Computed values

[r2SCAN] NbAs (niobium monoarsenide) (Cmcm): density of states within about 0.4 eV of the Fermi level = 0.480 states/eV per atom, shear modulus (Hill average) = 97.39 GPa, Young's modulus (Hill average) = 244.6 GPa, Poisson's ratio (Hill average) = 0.256, longitudinal speed of sound in a polycrystal = 6.052 km/s, transverse speed of sound in a polycrystal = 3.467 km/s
[r2SCAN] HfTiNi₂Si₂ (Amm2): longest distance from Ti to its first shell of neighbours = 2.700 Å